{"formula": "pair of neutral Cr and Xe atoms in vacuum", "case": "lowest-lying state found, central collision (b = 0), energy in the centre-of-mass frame", "xc": "scalar-relativistic LDA", "remark": "not checked against measurements", "apsis of the collision at 1 eV [Å]": 2.266, "apsis of the collision at 3 eV [Å]": 2.022, "apsis of the collision at 10 eV [Å]": 1.714, "apsis of the collision at 30 eV [Å]": 1.436, "apsis of the collision at 100 eV [Å]": 1.130, "apsis of the collision at 300 eV [Å]": 0.869}
{"formula": "pair of neutral V and Ga atoms in vacuum", "case": "lowest-lying state found, central collision (b = 0), energy in the centre-of-mass frame", "xc": "scalar-relativistic MP2", "remark": "not checked against measurements; less sure, as one determinant describes the pair poorly; far from CCSD(T), as second order isn't enough", "apsis of the collision at 10 eV [Å]": 1.509}
{"formula": "pair of neutral Kr and Tc atoms in vacuum", "case": "lowest-lying state found, central collision (b = 0), energy in the centre-of-mass frame", "xc": "scalar-relativistic ωB97M-V", "remark": "not checked against measurements", "apsis of the collision at 1000 eV [Å]": 0.643, "apsis of the collision at 3000 eV [Å]": 0.4622}
{"formula": "pair of neutral Cu and Y atoms in vacuum", "case": "lowest-lying state found, central collision (b = 0), energy in the centre-of-mass frame", "xc": "scalar-relativistic r2SCAN", "remark": "not checked against measurements", "apsis of the collision at 1000 eV [Å]": 0.602, "apsis of the collision at 3000 eV [Å]": 0.420}
{"formula": "pair of neutral V and Pt atoms in vacuum", "case": "lowest-lying state found, central collision (b = 0), energy in the centre-of-mass frame", "xc": "scalar-relativistic LDA", "remark": "not checked against measurements", "apsis of the collision at 300 eV [Å]": 0.853, "apsis of the collision at 1000 eV [Å]": 0.639, "apsis of the collision at 3000 eV [Å]": 0.4583}
{"formula": "pair of neutral Mg and Pt atoms in vacuum", "case": "lowest-lying state found, central collision (b = 0), energy in the centre-of-mass frame", "xc": "scalar-relativistic MP2", "remark": "not checked against measurements; lacks spin-orbit coupling, which matters here", "apsis of the collision at 1 eV [Å]": 1.761, "apsis of the collision at 3 eV [Å]": 1.675, "apsis of the collision at 10 eV [Å]": 1.503, "apsis of the collision at 30 eV [Å]": 1.288, "apsis of the collision at 100 eV [Å]": 1.024}
{"formula": "an isolated pair of neutral N and Sn atoms", "case": "lowest electronic state found, head-on collision, by centre-of-mass energy", "xc": "scalar-relativistic PBE0", "remark": "not checked against measurements", "apsis of the collision at 1 eV [Å]": 1.506, "apsis of the collision at 3 eV [Å]": 1.444, "apsis of the collision at 10 eV [Å]": 1.314, "apsis of the collision at 30 eV [Å]": 1.132, "apsis of the collision at 100 eV [Å]": 0.880, "apsis of the collision at 300 eV [Å]": 0.657}
{"formula": "an isolated pair of neutral Zr and Ta atoms", "case": "lowest electronic state found, head-on collision, by centre-of-mass energy", "xc": "scalar-relativistic PBE0", "remark": "not checked against measurements; lacks spin-orbit coupling, which matters here", "apsis of the collision at 1 eV [Å]": 1.753, "apsis of the collision at 3 eV [Å]": 1.696, "apsis of the collision at 10 eV [Å]": 1.572, "apsis of the collision at 30 eV [Å]": 1.395, "apsis of the collision at 100 eV [Å]": 1.159}
{"formula": "pair of neutral Ba and La atoms in vacuum", "case": "lowest-lying state found, central collision (b = 0), energy in the centre-of-mass frame", "xc": "scalar-relativistic Hartree-Fock", "remark": "not checked against measurements", "apsis of the collision at 1000 eV [Å]": 0.756, "apsis of the collision at 3000 eV [Å]": 0.540}
{"formula": "pair of neutral P and Y atoms in vacuum", "case": "lowest-lying state found, central collision (b = 0), energy in the centre-of-mass frame", "xc": "scalar-relativistic CCSD(T)", "remark": "not checked against measurements; less sure, as one determinant describes the pair poorly", "apsis of the collision at 30 eV [Å]": 1.319}
{"formula": "an isolated pair of neutral N and Rb atoms", "case": "lowest electronic state found, head-on collision, by centre-of-mass energy", "xc": "scalar-relativistic MP2", "remark": "not checked against measurements", "apsis of the collision at 1 eV [Å]": 1.879, "apsis of the collision at 3 eV [Å]": 1.585, "apsis of the collision at 10 eV [Å]": 1.294, "apsis of the collision at 30 eV [Å]": 1.071, "apsis of the collision at 100 eV [Å]": 0.839, "apsis of the collision at 300 eV [Å]": 0.621}
{"formula": "an isolated pair of neutral Si and K atoms", "case": "lowest electronic state found, head-on collision, by centre-of-mass energy", "xc": "scalar-relativistic LDA", "remark": "not checked against measurements", "apsis of the collision at 1000 eV [Å]": 0.4294, "apsis of the collision at 3000 eV [Å]": 0.2669}
{"formula": "pair of neutral Sr and Pd atoms in vacuum", "case": "lowest-lying state found, central collision (b = 0), energy in the centre-of-mass frame", "xc": "scalar-relativistic PBE0", "remark": "not checked against measurements", "apsis of the collision at 1000 eV [Å]": 0.671, "apsis of the collision at 3000 eV [Å]": 0.4746}
{"formula": "pair of neutral Ne and As atoms in vacuum", "case": "lowest-lying state found, central collision (b = 0), energy in the centre-of-mass frame", "xc": "scalar-relativistic MP2", "remark": "not checked against measurements", "apsis of the collision at 1 eV [Å]": 2.211, "apsis of the collision at 3 eV [Å]": 1.850, "apsis of the collision at 10 eV [Å]": 1.389, "apsis of the collision at 30 eV [Å]": 1.116, "apsis of the collision at 100 eV [Å]": 0.868, "apsis of the collision at 300 eV [Å]": 0.654}
{"formula": "pair of neutral B and Ba atoms in vacuum", "case": "lowest-lying state found, central collision (b = 0), energy in the centre-of-mass frame", "xc": "scalar-relativistic MP2", "remark": "not checked against measurements", "apsis of the collision at 1000 eV [Å]": 0.4161, "apsis of the collision at 3000 eV [Å]": 0.2607}
{"formula": "pair of neutral Al and Hg atoms in vacuum", "case": "lowest-lying state found, central collision (b = 0), energy in the centre-of-mass frame", "xc": "scalar-relativistic Hartree-Fock", "remark": "not checked against measurements", "apsis of the collision at 1000 eV [Å]": 0.572, "apsis of the collision at 3000 eV [Å]": 0.3979}
{"formula": "an isolated pair of neutral Si and Ir atoms", "case": "lowest electronic state found, head-on collision, by centre-of-mass energy", "xc": "scalar-relativistic PBE0", "remark": "not checked against measurements", "apsis of the collision at 1000 eV [Å]": 0.570, "apsis of the collision at 3000 eV [Å]": 0.3997}
{"formula": "pair of neutral Cr and Ba atoms in vacuum", "case": "lowest-lying state found, central collision (b = 0), energy in the centre-of-mass frame", "xc": "scalar-relativistic LDA", "remark": "not checked against measurements", "apsis of the collision at 1 eV [Å]": 1.965, "apsis of the collision at 3 eV [Å]": 1.803, "apsis of the collision at 10 eV [Å]": 1.593, "apsis of the collision at 30 eV [Å]": 1.368, "apsis of the collision at 100 eV [Å]": 1.095, "apsis of the collision at 300 eV [Å]": 0.859}
{"formula": "pair of neutral Ru and Lu atoms in vacuum", "case": "lowest-lying state found, central collision (b = 0), energy in the centre-of-mass frame", "xc": "scalar-relativistic ωB97M-V", "remark": "not checked against measurements", "apsis of the collision at 1 eV [Å]": 1.730, "apsis of the collision at 3 eV [Å]": 1.664, "apsis of the collision at 10 eV [Å]": 1.531, "apsis of the collision at 30 eV [Å]": 1.361, "apsis of the collision at 100 eV [Å]": 1.139, "apsis of the collision at 300 eV [Å]": 0.928}
{"formula": "an isolated pair of neutral Ru and Tl atoms", "case": "lowest electronic state found, head-on collision, by centre-of-mass energy", "xc": "scalar-relativistic MP2", "remark": "not checked against measurements; lacks spin-orbit coupling, which matters here; far from CCSD(T), as second order isn't enough", "apsis of the collision at 3 eV [Å]": 1.939}
{"formula": "an isolated pair of neutral Rb and Ag atoms", "case": "lowest electronic state found, head-on collision, by centre-of-mass energy", "xc": "scalar-relativistic r2SCAN", "remark": "not checked against measurements", "apsis of the collision at 1000 eV [Å]": 0.671, "apsis of the collision at 3000 eV [Å]": 0.4742}
{"formula": "free pair of neutral lanthanum atoms", "case": "lowest-lying state found, central collision (b = 0), energy in the centre-of-mass frame", "xc": "scalar-relativistic MP2", "remark": "not checked against measurements; less sure, as one determinant describes the pair poorly", "apsis of the collision at 100 eV [Å]": 1.345}
{"formula": "pair of neutral Mg and Pb atoms in vacuum", "case": "lowest-lying state found, central collision (b = 0), energy in the centre-of-mass frame", "xc": "scalar-relativistic CCSD(T)", "remark": "not checked against measurements", "apsis of the collision at 3000 eV [Å]": 0.392}
{"formula": "pair of neutral Mn and Ir atoms in vacuum", "case": "lowest-lying state found, central collision (b = 0), energy in the centre-of-mass frame", "xc": "scalar-relativistic MP2", "remark": "not checked against measurements; lacks spin-orbit coupling, which matters here; less sure, as one determinant describes the pair poorly", "apsis of the collision at 1 eV [Å]": 1.823}